hexagonal SrNiO3 (P63/mmc) was studied in HSE06 hybrid DFT, where its calculated band gap equals 3.03 eV.
Within r2SCANh, Ag1 Ba23 O48 Tc1 W7 (#107) is found to have a net magnetic moment of 0.00 μB per atom.
Within DFT (PBEsol), HfZr3N4 (hafnium zirconium nitride) (#221) is found to have a density of 9.02 g/cm³, an energy above competing phases of 21 meV/atom and a states at Fermi level of 0.32 per eV per atom.
Within HSE06 hybrid DFT, Cs1 Nb1 O6 Te1 (#74) is found to have a calculated least direct gap of 4.46 eV, a density of 5.45 g/cm³ and an energy above competing phases of -82 meV/atom.
Within r2SCAN meta-GGA, BiSc3Ti5O16 (bismuth scandium titanium oxide) (#12) is found to have a formation energy of -3.24 eV per atom.
Ba2BiRhO5 (barium bismuth rhodium oxide) (#46) was studied in HSE06 hybrid DFT, where its calculated least direct gap equals 0.92 eV and its calculated band gap with spin-orbit coupling equals 0.44 eV.
In experiments on AgCl (Fm-3m), the smallest direct gap is 5.15 eV. Within HSE06 hybrid DFT, rock-salt AgCl is found to have a calculated least direct gap of 4.62 eV.
HfTiO4 (P2/c) was studied in RPBE, where its adsorption energy of H by RPBE equals 0.51 eV.
Within r2SCAN meta-GGA, RuTaO5 (P2/m) is found to have a shear modulus of 102 GPa and a Young's modulus of 260 GPa.
K2LiGdH6 (potassium lithium gadolinium hydride) (#225) was studied in an estimate of Ce³⁺'s light (r2SCAN+U ΔSCF and a learned potential's force constants, scaled to measurement) (remark: in a strongly distorted host), where its estimated energy of Ce³⁺'s 5d-4f emission equals 1.85 eV.
TiB (Pnma) was studied in r2SCAN meta-GGA, where its net magnetic moment equals 0.00 μB per atom.
The (3-1-22) surface of Ba3Ti14N21 (barium titanium nitride) (#143) was studied in r2SCAN meta-GGA, where its surface energy equals 0.92 J/m².